Computed values

Formula & Space group & System & Functional & Remark & Result \\
\hline
Ti2Co3Al & Cmmm & (100) surface, 4.1 Å film & GGA-PBEsol & - & magnetic moment per atom 0.0 μB/atom \\
Zr4C2SbS & P-6m2 & (11-20) surface, 6.8 Å film & r²SCAN & - & average nearest-neighbor distance 2.356 Å; film thickness (nucleus to nucleus) 5.793 Å; minimum distance between any two atoms 2.188 Å \\
(100)-oriented tetragonal LaPtAuSi$_{2}$ surface & P4/nmm & thickness t = 8.6 Å & GGA-PBEsol & - & density of states N(E) averaged over approximately E$_{F}$ ± 0.2 eV 0.574 states/eV per atom \\
hexagonal ZrMo$_{2}$N$_{3}$ & P6$_{3}$/mcm & neutral molybdenum on the zirconium site, 36-atom host supercell & WC & - & density of states N(E) averaged over approximately E$_{F}$ ± 0.4 eV 0.445 states/eV per atom \\
TaRh2Al & I4/mmm & (100) surface, 10.1 Å film & HSEsol & - & density of states N(E) averaged over approximately E$_{F}$ ± 0.2 eV 0.422 states/eV per atom \\
monoclinic AgSn$_{4}$ & C2/m & neutral vacancy on the tin sublattice, 30-atom host supercell & HSE & - & density of states N(E) averaged over approximately E$_{F}$ ± 0.4 eV 0.382 states/eV per atom \\
La3AlGa3 & Imm2 & - & SG4 & - & formation energy per atom -0.6 eV per atom \\
Hf3Zr2Se10 & - & Sn substituting for Zr in a sheet, 1 in 4 & HSE & - & VBM depth below vacuum 6.3 eV \\
trigonal Sc$_{4}$Cu$_{4}$PO$_{7}$ & P$\bar{3}$m1 & dopants far apart & GGA-PBEsol & doubtful: the moment doesn't fit the electron count, so bands are partly filled on this k-mesh & total magnetic moment per cell 1.625 Bohr magnetons; maximum local spin moment 0.184 Bohr magnetons \\
trigonal Ca$_{3}$Fe$_{3}$Si$_{2}$SbO$_{14}$ & P321 & neutral antimony on the iron site, 46-atom host supercell & PBE0-1/3 & not the ground state & theoretical ε(lowest unoccupied) − ε(highest occupied) 1.808 eV; total magnetic moment per cell 23 Bohr magnetons; maximum local spin moment 4.144 Bohr magnetons \\
wolframite InTaO$_{4}$ & - & niobium-for-indium substitution, 1-in-4 replacement & HSE & - & theoretical maximum bandgap in the neighbourhood of the Fermi energy 3.528 eV; theoretical ε(lowest unoccupied) − ε(highest occupied) 1.450 eV; total magnetic moment per cell 2 Bohr magnetons; maximum local spin moment 1.476 Bohr magnetons \\
trigonal Cd$_{5}$HgS$_{2}$Te$_{4}$ & P3m1 & bismuth-for-tellurium substitution (site 4 of 4), 1-in-12 replacement & PBEsol+D3(BJ) & doubtful: the moment doesn't fit the electron count, so bands are partly filled on this k-mesh & total magnetic moment per cell 0.555 Bohr magnetons; maximum local spin moment 0.184 Bohr magnetons \\
rhombohedral CaLa$_{2}$CoO$_{6}$ & R$\bar{3}$ & zirconium-for-lanthanum substitution, 1-in-8 replacement & r2SCAN+rVV10 & doubtful & ΔE$_{sub}$ -0.3 eV \\
alpha-Li$_{2}$O & - & molybdenum-for-lithium substitution, 1-in-32 replacement & r²SCAN & - & total magnetic moment per cell 5 Bohr magnetons \\
rhombohedral SrMg$_{2}$Ag$_{2}$Sn$_{2}$ & R$\bar{3}$m & neutral native tin interstitial, 28-atom host supercell & HSE & - & density of states N(E) averaged over approximately E$_{F}$ ± 0.4 eV 0.214 states/eV per atom \\
Ru4Rh & P-3m1 & - & HSE & doubtful: it includes the strain energy of another functional's geometry & formation energy per atom 0.0 eV per atom \\
monoclinic ScSbS$_{3}$ & C2/m & - & EV93 & - & average electron effective mass 0.80 m_e \\
orthorhombic ZrTi$_{2}$N$_{4}$ & Cmcm & antimony-for-titanium substitution, 25% Sb substitution & HSE & - & density of states N(E) averaged over approximately E$_{F}$ ± 0.4 eV 0.083 states/eV per atom \\
monoclinic CdZn$_{3}$S$_{2}$Te$_{2}$ & Pm & neutral native cadmium interstitial, 32-atom host supercell & HSE & - & theoretical maximum bandgap in the neighbourhood of the Fermi energy 1.203 eV; theoretical ε(lowest unoccupied) − ε(highest occupied) 1.203 eV \\
tetragonal Sc$_{4}$RhPd$_{3}$ & P4/mmm & - & HSE & - & density of states N(E) averaged over approximately E$_{F}$ ± 0.4 eV 0.482 states/eV per atom \\
WMo2Ru3 & P-6m2 & - & GAM & - & density of states N(E) averaged over approximately E$_{F}$ ± 0.2 eV 0.912 states/eV per atom \\
Ba$_{2}$Cu$_{2}$O$_{3}$ & - & film with its surfaces parallel to the (100) planes, thickness t ≈ 13 Å (ordered-cell indices) & SG4 & - & E$_{vac}$ − E$_{CBM}$ 1.6 eV \\
ScAl2 & Cmmm & neutral H interstitial, 72-atom cell, Al-rich & r²SCAN & - & defect formation energy 0.3 eV \\
Al6P5Sb & C2 & - & MACE-MPA-0+D3(BJ) (machine-learned potential) & - & Debye characteristic temperature from elastic data 461.0 K \\
Sc6GaN7 & I4/mmm & - & HSE & - & formation energy per atom -1.8 eV per atom \\
tetragonal ordered MoGe$_{0.5}$Si$_{1.5}$ & P4mm & - & MACE-MPA-0 (machine-learned potential) & - & softest optical mode frequency at q = 0 (negative if unstable) 137.7 cm⁻¹ \\
Al8AsP3Sb4 & C2 & - & rSCAN & - & m$_{h}$* (harmonic average over directions) 0.309 m_e \\
rhombohedral In$_{6}$PAs$_{5}$ & R3 & oxygen-for-arsenic substitution (site 2 of 3), 1-in-20 replacement & r²SCAN & doubtful & ΔE$_{sub}$ -0.6 eV \\
orthorhombic InPbClI$_{2}$ & Cmcm & 2D form, 3 ML & SOGGA & - & m$_{h}$* (harmonic average over directions) 0.854 m_e \\
triclinic ordered Hg$_{0.25}$Zn$_{0.75}$Te & P1 & selenium-for-tellurium substitution (site 4 of 4), 1-in-16 replacement & GGA-PBEsol & - & ΔE$_{sub}$ -0.3 eV \\
(010)-oriented triclinic Au$_{2}$GeBi$_{2}$ surface & P$\bar{1}$ & thickness t = 12.0 Å & GGA-PBEsol & - & E$_{surf}$ 0.6 J m⁻² \\
orthorhombic Mo$_{4}$MnB$_{2}$Si & Fmmm & - & PBEsol+DMFT & not the ground state & maximum long-time d-shell magnetic moment in the paramagnetic phase 1.901 Bohr magnetons; max. instantaneous d moment 2.550 Bohr magnetons \\